Simulation summary

We ran optB88-vdW//rev-vdW-DF2 on the reaction of adsorbed MoO₂(NH₂)Br with adsorbed H to produce adsorbed MoO₂(NH₂) and HBr on the Mo/N-terminated (001) surface of β-Mo₂N (remark: the same calculation in rev-vdW-DF2 missed its lab check; the program warned about an electronic state; probably too high; no saddle, and the path may rise further; the top lies below the separated reactants or products) and found that its peak energy of the proposed reaction pathway with respect to the separately adsorbed reactants is 2.19 eV.
When the reaction CuI* + H* → Cu* + HI* on Cu(111) is calculated with r2SCAN+rVV10//rev-vdW-DF2 (remark: the same calculation in rev-vdW-DF2 missed its lab check; probably too high; no saddle, and the path may rise further; the top lies below the separated reactants or products), the peak energy of the proposed reaction pathway with respect to the separately adsorbed reactants is 1.92 eV.
We ran optB88-vdW//rev-vdW-DF2 on the surface reaction MoI₂(ads) + H(ads) → MoI(ads) + HI(ads) on Mo(321) (remark: the same calculation in rev-vdW-DF2 missed its lab check; no saddle, and the path may rise further; the top lies below the separated reactants or products) and found that its peak energy of the proposed reaction pathway with respect to the separately adsorbed reactants is 2.08 eV.
We ran r2SCAN+rVV10//rev-vdW-DF2 on AlF* + H* -> Al* + HF* on IrAl(110) (Al/Ir termination) (remark: the same calculation in rev-vdW-DF2 missed its lab check; no saddle was found on the path; the top lies below the separated reactants or products) and found that its peak energy of the proposed reaction pathway with respect to the separately adsorbed reactants is 2.79 eV.
When the reaction H2O* + Cl* → HCl* + OH* on Si-terminated CoSi2(111) is calculated with rev-vdW-DF2 (remark: this method missed its lab check; a lower minimum lies just before the saddle; no saddle was found on the path; the top lies below the separated reactants or products), the peak energy of the proposed reaction pathway with respect to the separately adsorbed reactants is 0.20 eV.
When the reaction Ti(CH3)Cl2* + AlH3Cl* → TiH(CH3)Cl2* + AlH2Cl* on Al-terminated γ-TiAl(110) is calculated with rev-vdW-DF2 (remark: this method missed its lab check; a bond is so stretched that an adsorbate may be little more than its pieces; no saddle, as the path falls straight to the products), the peak energy of the proposed reaction pathway with respect to the separately adsorbed reactants is 0.03 eV.
We ran optB88-vdW//rev-vdW-DF2 on the reaction AlH(CH3)2I* + TaI4* → Ta(CH3)I4* + AlH(CH3)I* on Al-terminated Al3Ta(110) (remark: the same calculation in rev-vdW-DF2 missed its lab check; a lower path, on which other bonds change too, may exist; no saddle, as the path falls straight to the products) and found that its peak energy of the proposed reaction pathway with respect to the separately adsorbed reactants is 1.70 eV.
When the reaction TiBr* + H* → Ti* + HBr* on Si-terminated TiSi(210) (axes b < c < a) is calculated with r2SCAN+rVV10//rev-vdW-DF2 (remark: the same calculation in rev-vdW-DF2 missed its lab check; no saddle, and the path may rise further), the peak energy of the proposed reaction pathway with respect to the separately adsorbed reactants is 2.58 eV.
When the reaction Ni(iPr-amd)* + H* → Ni* + HiPr-amd* on Ni/Si-terminated NiSi(111) (HiPr-amd: N,N'-diisopropylacetamidine, iPr-amd: N,N'-diisopropylacetamidinate) is calculated with RPBE//rev-vdW-DF2 (remark: no saddle was found on the path), the peak energy of the proposed reaction pathway with respect to the separately adsorbed reactants is 1.67 eV.
We ran RPBE//rev-vdW-DF2 on the reaction AlH3Br* + TiBr3* → TiHBr3* + AlH2Br* on Al-terminated Al3Ti(110) (remark: the program warned about an electronic state; no saddle was found on the path) and found that its peak energy of the proposed reaction pathway with respect to the separately adsorbed reactants is 0.28 eV.
We ran rev-vdW-DF2 on the surface reaction NH₃(ads) + Br(ads) → NH₂(ads) + HBr(ads) on N/Ti-terminated TiN(100) (remark: this method missed its lab check; freeing the products takes more than this barrier; a lower minimum lies just before the saddle; no saddle was found on the path; a reactant or product has no intact minimum) and found that its peak energy of the proposed reaction pathway with respect to the separately adsorbed reactants is 2.06 eV.
We ran rev-vdW-DF2 on the reaction Al(CH3)3* + WF6* → Al(CH3)3F* + WF5* on W(110) (remark: this method missed its lab check; an adsorbed state has a lower form, perhaps behind a barrier; no saddle, as the path falls straight to the products; further bonds break past the saddle; the top lies below the separated reactants or products) and found that its peak energy of the proposed reaction pathway with respect to the separately adsorbed reactants is -0.75 eV.
When the surface reaction BH₃(ads) + Cl(ads) → BH₂(ads) + HCl(ads) on Rh(211) is calculated with RPBE//rev-vdW-DF2 (remark: probably too high; no saddle, and the path may rise further; a reactant or product has no intact minimum), the peak energy of the proposed reaction pathway with respect to the separately adsorbed reactants is 1.62 eV.
We ran RPBE//rev-vdW-DF2 on the elementary step RuCl₂(CO)₃* + AlH₃* → RuCl(CO)₃* + AlH₃Cl* on Al-terminated RuAl(100) (remark: no saddle, as the path falls straight to the products) and found that its peak energy of the proposed reaction pathway with respect to the separately adsorbed reactants is 0.38 eV.
When the reaction ScCl3* + H* → ScCl2* + HCl* on Al/Sc-terminated Al3Sc(111) is calculated with r2SCAN+rVV10//rev-vdW-DF2 (remark: the same calculation in rev-vdW-DF2 missed its lab check; no saddle, and the path may rise further), the peak energy of the proposed reaction pathway with respect to the separately adsorbed reactants is 2.59 eV.
We ran rev-vdW-DF2 on the reaction TaI* + H* → Ta* + HI* on N-terminated ε-TaN(10-11) (remark: this method missed its lab check; no saddle, and the path may rise further) and found that its peak energy of the proposed reaction pathway with respect to the separately adsorbed reactants is 3.47 eV.
When the reaction ZnCl* + H* → Zn* + HCl* on Ir(111) is calculated with r2SCAN+rVV10//rev-vdW-DF2 (remark: the same calculation in rev-vdW-DF2 missed its lab check; no saddle was found on the path), the peak energy of the proposed reaction pathway with respect to the separately adsorbed reactants is 1.63 eV.
We ran optB88-vdW//rev-vdW-DF2 on the reaction ZrCl* + H* → Zr* + HCl* on Si-terminated ZrSi2(021) (axes c < a < b) (remark: the same calculation in rev-vdW-DF2 missed its lab check; probably too high; no saddle, and the path may rise further; the top lies below the separated reactants or products) and found that its peak energy of the proposed reaction pathway with respect to the separately adsorbed reactants is 2.63 eV.
We ran r2SCAN+rVV10//rev-vdW-DF2 on CoH* + H* -> Co* + H₂* on CoSi(100) (Co/Si termination) (remark: the same calculation in rev-vdW-DF2 missed its lab check; the energy of spin polarization is rev-vdW-DF2's; no saddle was found on the path; the slab's lower magnetic state isn't used) and found that its peak energy of the proposed reaction pathway with respect to the separately adsorbed reactants is 0.38 eV.
We ran rev-vdW-DF2 on the reaction HI* + O* → OH* + I* on Si-terminated MnP-type RhSi(011) (axes b < a < c) (remark: this method missed its lab check; probably too high; no saddle, as the path falls straight to the products; the top lies below the separated reactants or products) and found that its peak energy of the proposed reaction pathway with respect to the separately adsorbed reactants is -0.03 eV.
We ran rev-vdW-DF2 on Al(CH₃)₃(a) + RuF₅(a) → Al(CH₃)₃F(a) + RuF₄(a) on a Ru(0001) surface (remark: this method missed its lab check; a lower path, on which other bonds change too, may exist; no saddle, as the path falls straight to the products; further bonds break past the saddle) and found that its peak energy of the proposed reaction pathway with respect to the separately adsorbed reactants is 0.25 eV.
We ran RPBE//rev-vdW-DF2 on the surface reaction PtF₆(ads) + SiI₃(ads) → PtF₅(ads) + SiFI₃(ads) on Si-terminated PtSi(011) (lattice parameters b < a < c) (remark: a pose with a barely broken bond is lower; no saddle, as the path falls straight to the products; further bonds break past the saddle) and found that its peak energy of the proposed reaction pathway with respect to the separately adsorbed reactants is 0.03 eV.
When the reaction Si3H8* + I* → SiH3SiH2SiH2* + HI* on Si-terminated NbSi2(10-12) is calculated with r2SCAN+rVV10//rev-vdW-DF2 (remark: the same calculation in rev-vdW-DF2 missed its lab check; no saddle was found on the path), the peak energy of the proposed reaction pathway with respect to the separately adsorbed reactants is 1.56 eV.
When the reaction ZnCl* + H* → Zn* + HCl* on Ni(111) is calculated with optB88-vdW//rev-vdW-DF2 (remark: the same calculation in rev-vdW-DF2 missed its lab check; no saddle was found on the path), the peak energy of the proposed reaction pathway with respect to the separately adsorbed reactants is 1.53 eV.
We ran rev-vdW-DF2 on the step in which adsorbed WCl₆ and adsorbed SiH₃ react to give adsorbed WCl₅ and adsorbed SiH₃Cl on Si-terminated tetragonal WSi₂(112) (remark: this method missed its lab check; no saddle, as the path falls straight to the products) and found that its peak energy of the proposed reaction pathway with respect to the separately adsorbed reactants is 0.17 eV.
When the reaction HfCl* + H* → Hf* + HCl* on Si-terminated HfSi(210) (axes b < c < a) is calculated with r2SCAN+rVV10//rev-vdW-DF2 (remark: the same calculation in rev-vdW-DF2 missed its lab check; freeing the products takes more than this barrier; no saddle, and the path may rise further; a reactant or product has no intact minimum), the peak energy of the proposed reaction pathway with respect to the separately adsorbed reactants is 2.82 eV.
We ran r2SCAN+rVV10//rev-vdW-DF2 on the reaction SiH4* + Cl* → SiH3* + HCl* on Sc/Si-terminated ScSi(010) (axes c < a < b) (remark: the same calculation in rev-vdW-DF2 missed its lab check; the program warned about an electronic state; freeing the products takes more than this barrier; probably too high; no saddle, and the path may rise further; a reactant or product has no intact minimum) and found that its peak energy of the proposed reaction pathway with respect to the separately adsorbed reactants is 2.59 eV.
When the Al(C₂H₅)₂* + RhCl₃* → Al(C₂H₅)₂Cl* + RhCl₂* step on the (110) surface of RhAl with mixed Al/Rh termination is calculated with r2SCAN+rVV10//rev-vdW-DF2 (remark: the same calculation in rev-vdW-DF2 missed its lab check; no saddle, as the path falls straight to the products), the peak energy of the proposed reaction pathway with respect to the separately adsorbed reactants is 0.01 eV.
We ran r2SCAN+rVV10//rev-vdW-DF2 on the reaction SiH4* + Cl* → SiH3* + HCl* on Ru/Si-terminated CsCl-type RuSi(110) (remark: the same calculation in rev-vdW-DF2 missed its lab check; no saddle was found on the path; the top lies below the separated reactants or products) and found that its peak energy of the proposed reaction pathway with respect to the separately adsorbed reactants is 0.71 eV.
We ran rev-vdW-DF2 on the reaction Ni(tmeda)Cl2* + Al(N(CH3)2)2* → Ni(tmeda)Cl* + Al(N(CH3)2)2Cl* on Al/Ni-terminated NiAl(110) (tmeda: tetramethylethylenediamine) (remark: this method missed its lab check; no saddle was found on the path) and found that its peak energy of the proposed reaction pathway with respect to the separately adsorbed reactants is 0.29 eV.
When the surface reaction NH₃* + F* → NH₂* + HF* on the Si-terminated NiSi₂(111) surface is calculated with r2SCAN+rVV10//rev-vdW-DF2 (remark: the same calculation in rev-vdW-DF2 missed its lab check; no saddle was found on the path; the top lies below the separated reactants or products), the peak energy of the proposed reaction pathway with respect to the separately adsorbed reactants is 1.18 eV.